Simulation summary

Compound	System	Theory	Remark	Result
a-Si$_3$N$_4$ surface bearing 4.3 NH$_2$ groups and 4.3 NH groups per nm²	reaction N-H* + GeH4 → N-GeH3* + H2, 1.16 nm² periodic slab, gas held at 10 Pa	transition-state theory on HSE06-D3(BJ)//r2SCAN+rVV10	r2SCAN+rVV10 missed its lab check on sticking probabilities; its edge-sharing tetrahedra may be unusually reactive; one patch of a glass that a learned potential made; the slab has a lower form	Arrhenius activation energy of the reaction from the adsorbed state (250 °C) 1.84 eV; log10 of the rate constant of the reaction from the adsorbed state in s⁻¹ (250 °C) -6.5; log10 of the reverse rate constant in s⁻¹ (250 °C) -5.8; log10 of the reaction probability per collision (250 °C) -17.8
a-SiO$_2$ (4.1 OH/nm²)	reaction O-H* + acetone → O-(acetone·H)*, 1.45 nm² periodic slab, gas held at 10 Pa	transition-state theory on HSE06-D3(BJ)//r2SCAN+rVV10	r2SCAN+rVV10 missed its lab check on sticking probabilities; one patch of a glass that a learned potential made; the slab has a lower form	Arrhenius activation energy of the reaction from the adsorbed state (250 °C) 1.48 eV; log10 of the rate constant of the reaction from the adsorbed state in s⁻¹ (250 °C) -2.5; log10 of the reverse rate constant in s⁻¹ (250 °C) 5.3; log10 of the forward rate per site in s⁻¹, ignoring the reverse reaction (250 °C) -5.0